| crystal | space group | system | theory | remark | result |
|---|---|---|---|---|---|
| SnGe2SeTe2 | P3m1 | - | DFT-PBE | - | formation energy -0.20 eV/atom |
| ordered In0.75Ga0.25P0.5As0.5 | Pm | neutral P self-interstitial, supercell of 32 atoms | DFT-PBEsol | - | largest shift of a host atom 1.143 Å |
| W2MoS6O3 | Cmmm | - | DFT-PBEsol | - | volume 22.6 Å³/atom |
| MoNbTe4 | P-6m2 | Fe dopant on a Mo site, sublattice concentration 1/4 | DFT (r2SCAN) | doubtful: it includes the strain energy of another functional's geometry | substitution energy 1.58 eV |
| RuIr (110) | P4/mmm | d_slab = 11.4 Å | DFT-PBEsol | - | density of states within about 0.2 eV of the Fermi level 1.182 states/eV per atom |
| PtPd (100) | C2/m | d_slab = 9.1 Å | DFT-PBE | - | surface energy 1.45 J/m2 |
| WSSe | P3m1 | two-dimensional structure, 2 monolayers | r2SCAN+D3(BJ) | - | cleavage energy 0.50 J/m2 |
| Ge2BiSbS5 | Cm | - | DFT (LDA) | doubtful: it includes the strain energy of another functional's geometry | energy of mixing from Ge2Bi2S5 and Ge2Sb2S5 in the Cm structure 1.937 meV/atom |
| GeBi2Te4 | - | sheet | DFT-PBE | - | lattice constant a 4.366 Å; height between the outermost atoms 11.07 Å |
| ZnIn3Se3S | Pm-3m | - | DFT (r2SCAN) | - | volume 22.8 Å³/atom |
| TiNiGeSi | Pmn2_1 | - | DFT-PBE | - | formation energy -0.40 eV/atom |
| CuCNSe | R3m | As substituting for Se, 1 in 8 | DFT-PBE | - | calculated widest gap near the Fermi level 1.883 eV; calculated gap between filled and empty levels 0.000 eV |